[r2SCAN+rVV10] AlN(0001) slab with three F adatoms per four first-layer Al atoms, surface Al atom (bonded to 3 N; 2.0 Å below the adsorbate-free surface's top heavy atom) beside intact adsorbed acetylacetone (enol), coverage 1.00 × 10¹⁴ cm⁻² (remark: the slab has an unscreened polarization field; a bond of the surface opens): shortest Al–N bond = 1.82 Å, longest Al–N bond = 1.83 Å